Simulation summary

Task: estimate the PBEsol result for Si: silicon with 1 N and 1 H added, and 3 Si removed, in charge state −2, structure fef352.
Answer: E − E_initial -1.58 eV